Simulation summary

| Formula | System | Functional | Remark | ⁷¹Ga quadrupolar coupling constant C_Q [MHz] |
|---|---|---|---|---|
| a-InGaZnO₄ at a low density of 5.24 g/cm³ | Ga atom (bonded to 5 O; 3.86 Å from the defect) at an O vacancy (charge 0; the missing O was bonded to 1 Ga and 2 Zn; nearest metals Zn at 1.4 Å, Zn at 1.6 Å, Ga at 1.6 Å, Zn at 3.5 Å and Ga at 3.6 Å) | LAK on r2SCAN geometries | such values missed their lab check; a learned potential made the glass; the sign means little, as η is near 1 | 8.5 |